Simulation summary

CoSi2 in Fm-3m, no. 225, B interstitial migration, lowest-energy state has B occupying a Co site with that Co displaced, partial pressures of B2H6 and H2 both 1 bar, assuming dilute solution and no compound
functional: RPBE + harmonic transition-state theory on rescaled r²SCAN geometries and vibrations
remark: not checked against measurements; the lowest interstitial has a host atom off its site, which may take a high barrier to reach; in the undisturbed crystal it would dissolve less, bind to vacancies much more strongly and perhaps move faster; reaching this path from the most stable site may cost more; beyond the dilute limit, so only a formal value
log10 permeability in atoms/(m·s) at 400 °C: 7.0
log10 permeability in atoms/(m·s) at 800 °C: 15.1

Al in Fm-3m, no. 225, I interstitial migration, lowest-energy state has I occupying an Al site with that Al displaced, partial pressures of HI and H2 both 1 bar, assuming dilute solution and no compound
functional: RPBE + harmonic transition-state theory on rescaled r²SCAN geometries and vibrations
remark: not checked against measurements; the small cell strains the interstitial, raising its energy; the small cell strains the saddle, raising its energy; one saddle of the network is mostly a move of host atoms, with an assumed prefactor; a lower path may have been missed; reaching this path from the most stable site may cost more
log10 permeability in atoms/(m·s) at 100 °C: -74.3
log10 permeability in atoms/(m·s) at 400 °C: -33.7
log10 permeability in atoms/(m·s) at 800 °C: -14.8

Re in P63/mmc, no. 194, N interstitial migration, parallel to [001] (fastest direction), N2 pressure of 1 bar, dilute-solution approximation, ignoring compound precipitation
functional: RPBE + harmonic transition-state theory on rescaled r²SCAN geometries and vibrations
remark: the same calculation in r2SCAN missed its lab check on diffusivities
log10 permeability in atoms/(m·s) at 100 °C: -15.6
log10 permeability in atoms/(m·s) at 400 °C: -0.2
log10 permeability in atoms/(m·s) at 800 °C: 7.0

MoSi2 in I4/mmm, Cl migration by the interstitial mechanism, on the way Cl takes a site of Si and pushes that atom out, in the fastest direction, within the (001) plane, under 1 bar of Cl2, as if the solution stayed dilute and no compound formed
functional: PBEsol + harmonic transition-state theory on rescaled r²SCAN geometries and vibrations
remark: not checked against measurements; one saddle of the network is mostly a move of host atoms, with an assumed prefactor
log10 permeability in atoms/(m·s) at 100 °C: -104.9
log10 permeability in atoms/(m·s) at 400 °C: -50.1
log10 permeability in atoms/(m·s) at 800 °C: -24.6

NbC in Fm-3m, no. 225, F interstitial migration, lowest-energy state has F occupying a C site with that C displaced, partial pressures of HF and H2 both 1 bar, assuming dilute solution and no compound
functional: PBEsol + harmonic transition-state theory on rescaled r²SCAN geometries and vibrations
remark: not checked against measurements; the defect's cell may have distorted, which slightly raises its energy; one saddle of the network is mostly a move of host atoms, with an assumed prefactor
log10 permeability in atoms/(m·s) at 100 °C: -71.3
log10 permeability in atoms/(m·s) at 400 °C: -31.8
log10 permeability in atoms/(m·s) at 800 °C: -13.3

Ta2N in P-31m, no. 162, P interstitial migration, ground state P_N with the N atom pushed out, fast direction lying in (001), p(PH3) = p(H2) = 1 bar, infinite dilution, compound formation suppressed
functional: RPBE + harmonic transition-state theory on rescaled r²SCAN geometries and vibrations
remark: not checked against measurements; the lowest interstitial has a host atom off its site, which may take a high barrier to reach; in the undisturbed crystal it would dissolve less, bind to vacancies more strongly and perhaps move faster; one saddle of the network is mostly a move of host atoms, with an assumed prefactor; reaching this path from the most stable site may cost more
log10 permeability in atoms/(m·s) at 100 °C: -43.9
log10 permeability in atoms/(m·s) at 400 °C: -14.3
log10 permeability in atoms/(m·s) at 800 °C: -0.4

IrSi in Pnma, no. 62, Cl interstitial migration, along [010], the fastest diffusion direction, p(HCl) = p(H2) = 1 bar, assuming a dilute solution and no compound formation
functional: r²SCAN+rVV10 + harmonic transition-state theory on rescaled r²SCAN geometries and vibrations
remark: not checked against measurements; the small cell strains the interstitial, raising its energy; the small cell strains the saddle, raising its energy
log10 permeability in atoms/(m·s) at 100 °C: -74.6
log10 permeability in atoms/(m·s) at 400 °C: -33.9
log10 permeability in atoms/(m·s) at 800 °C: -15.0

NbAl3 in I4/mmm, no. 139, N interstitial migration, fastest diffusion direction, in the (001) plane, p(NH3) = p(H2) = 1 bar, assuming a dilute solution and no compound formation
functional: RPBE + harmonic transition-state theory on rescaled r²SCAN geometries and vibrations
remark: not checked against measurements
log10 permeability in atoms/(m·s) at 100 °C: -13.8
log10 permeability in atoms/(m·s) at 400 °C: 3.1
log10 permeability in atoms/(m·s) at 800 °C: 11.2

Ni2Si in Pnma, no. 62, Cl interstitial migration, along [010], the fastest diffusion direction, p(HCl) = p(H2) = 1 bar, assuming a dilute solution and no compound formation
functional: PBEsol + harmonic transition-state theory on rescaled r²SCAN geometries and vibrations
remark: not checked against measurements; the small cell strains the interstitial, raising its energy; the small cell strains the saddle, raising its energy; an unconverged hop may be higher
log10 permeability in atoms/(m·s) at 100 °C: -80.8
log10 permeability in atoms/(m·s) at 400 °C: -37.2
log10 permeability in atoms/(m·s) at 800 °C: -16.9

MoP in P-6m2, no. 187, Cl interstitial migration, kick-out path with Cl replacing lattice P, fastest axis [001], Cl2 pressure of 1 bar, dilute limit, compound formation neglected
functional: r²SCAN + harmonic transition-state theory
remark: not checked against measurements; the small cell strains the saddle, raising its energy; one saddle of the network is mostly a move of host atoms, with an assumed prefactor; reaching this path from the most stable site may cost more
log10 permeability in atoms/(m·s) at 100 °C: -105.3
log10 permeability in atoms/(m·s) at 400 °C: -50.4
log10 permeability in atoms/(m·s) at 800 °C: -24.9

MoN in Pnma, no. 62, O interstitial migration, kick-out configuration with O in place of N at the energy minimum, transport along the fastest axis [010], H2O/H2 atmosphere with 1 bar of each gas, hypothetical dilute solution with no compound forming
functional: PBEsol + harmonic transition-state theory on rescaled r²SCAN geometries and vibrations
remark: not checked against measurements; the defect's cell may have distorted, which slightly raises its energy; the lowest interstitial has a host atom off its site, which may take a high barrier to reach; in the undisturbed crystal it would dissolve less, bind to vacancies much more strongly and perhaps move faster; the small cell strains the saddle, raising its energy; one saddle of the network is mostly a move of host atoms, with an assumed prefactor; one hop wasn't confirmed by a DFT saddle, so a barrier may be higher; a lower path may have been missed; reaching this path from the most stable site may cost more
log10 permeability in atoms/(m·s) at 100 °C: -65.8
log10 permeability in atoms/(m·s) at 400 °C: -27.6
log10 permeability in atoms/(m·s) at 800 °C: -9.8

Ni in Fm-3m, no. 225, S interstitial migration, ferromagnetic, 1 bar S2, assuming a dilute solution and no compound formation
functional: RPBE + harmonic transition-state theory
remark: not checked against measurements
log10 permeability in atoms/(m·s) at 100 °C: -15.9
log10 permeability in atoms/(m·s) at 400 °C: -0.6
log10 permeability in atoms/(m·s) at 800 °C: 6.5

TiAl3 in I4/mmm, no. 139, P interstitial migration, kick-out path with P replacing lattice Al, fastest axis [001], P2 pressure of 1 bar, dilute limit, compound formation neglected
functional: r²SCAN+rVV10 + harmonic transition-state theory on rescaled r²SCAN geometries and vibrations
remark: not checked against measurements
log10 permeability in atoms/(m·s) at 100 °C: -6.2
log10 permeability in atoms/(m·s) at 400 °C: 4.8
log10 permeability in atoms/(m·s) at 800 °C: 9.9

WC in P-6m2, B migration by the interstitial mechanism, on the way B takes a site of C and pushes that atom out, in the fastest direction, within the (001) plane, under 1 bar each of B2H6 and H2, as if the solution stayed dilute and no compound formed
functional: PBEsol + harmonic transition-state theory on rescaled r²SCAN geometries and vibrations
remark: not checked against measurements; a lower path may have been missed
log10 permeability in atoms/(m·s) at 100 °C: -39.1

RhAl in Pm-3m, no. 221, Br interstitial migration, p(HBr) = p(H2) = 1 bar, assuming a dilute solution and no compound formation
functional: r²SCAN+rVV10 + harmonic transition-state theory on rescaled r²SCAN geometries and vibrations
remark: not checked against measurements; the small cell strains the interstitial, raising its energy; the small cell strains the saddle, raising its energy
log10 permeability in atoms/(m·s) at 100 °C: -127.7
log10 permeability in atoms/(m·s) at 400 °C: -63.2
log10 permeability in atoms/(m·s) at 800 °C: -33.3

Os in P63/mmc, N migration by the interstitial mechanism, in the fastest direction, along [001], under 1 bar of N2, as if the solution stayed dilute and no compound formed
functional: PBEsol + harmonic transition-state theory on rescaled r²SCAN geometries and vibrations
remark: the same calculation in r2SCAN missed its lab check on diffusivities; reaching this path from the most stable site may cost more
log10 permeability in atoms/(m·s) at 100 °C: -39.3
log10 permeability in atoms/(m·s) at 400 °C: -13.9
log10 permeability in atoms/(m·s) at 800 °C: -2.0